First-principles data

According to ωB97M-V//PBE0-D3(BJ), the gas-phase reaction Hf(tBu)(NMe2)3 → Hf(NMe2)3 + tBu (remark: not checked against measurements) has a BDE_298 of 288.3 kJ/mol, a ΔGr at 298 K and 1 bar of 227 kJ/mol, a ΔGr at 500 K and 1 bar of 184 kJ/mol and a ΔGr at 700 K and 1 bar of 143 kJ/mol.